r2SCAN+rVV10 predicts that pyrite-type SiN2 has a shear modulus of 372 GPa and a Young's modulus of 827 GPa.

DFT-r2SCAN predicts that cubic Dy4NiZn [F-43m, no. 216] has a shear modulus of 28 GPa and a Young's modulus of 72 GPa.

DFT-r2SCAN gives zinc-blende AlAs [F-43m] a shear modulus of 45 GPa and a Young's modulus of 113 GPa. When it is measured, the shear modulus is 44 GPa and the Young's modulus is 116 GPa.

r2SCAN+rVV10 gives monoclinic RbAgHfTe3 [P2_1/m, no. 11] a shear modulus of 14 GPa and a Young's modulus of 36 GPa.

DFT-r2SCAN gives SrP2 [Pna21] a shear modulus of 11 GPa and a Young's modulus of 31 GPa.

DFT-r2SCAN predicts that monoclinic CsBiO2 [C2/c, no. 15] has a shear modulus of 12 GPa and a Young's modulus of 31 GPa.

DFT-r2SCAN predicts that triclinic MnAl3 [P-1, no. 2] has a shear modulus of 46 GPa and a Young's modulus of 116 GPa.

DFT-r2SCAN gives hexagonal Ni2MnTe3 [P6_3/mmc, no. 194] a shear modulus of 29 GPa and a Young's modulus of 76 GPa.